1. Mg5Sc4 [I4/mmm], (101) surface, 8.4 Å thin film: DFT (PBEsol) surface energy γ 1.26 J/m²
2. CsCl-type CaHg [Pm-3m], (110) surface, 10.5 Å film: DFT (PBEsol) WF 3.27 eV
3. Y2SiS [I4_1/amd], neutral v_Y, 32-atom supercell, referenced to the pure elements: hybrid DFT (HSE06) (remark: doubtful: it includes the strain energy of another functional's geometry) formation energy 5.64 eV
4. BaAgSbSe3 [P21/m], (010) surface, 12.7 Å film: HISS+SOC valence band maximum below the vacuum level 5.15 eV
5. Y2Fe3Al [R-3m], Zr_Y, substituted fraction x = 1/8: PBEsol+DMFT maximum long-time d-shell magnetic moment in the paramagnetic phase 1.245 Bohr magnetons, maximum equal-time d-shell moment 2.107 Bohr magnetons
6. HfRh3B [Pm-3m], Zr_Hf, substituted fraction x = 1/7: DFT (r2SCAN) length of lattice vector a 4.098 angstrom, mean dopant–neighbour distance over the 12 closest atoms 2.906 angstrom, ΔV/V (per-atom volumes) 0.144 %
7. Hf2Zr2Ti3N7 [R3m], O_N (site 2 of 7), 14.3% O doping: HISS density of states N(E) averaged over approximately E_F ± 0.4 eV 0.301 states/eV per atom
8. TaCu2Al [P4mm], (110) surface, 9.9 Å thin film: r²SCAN-L density of states N(E) averaged over approximately E_F ± 0.2 eV 0.543 states/eV per atom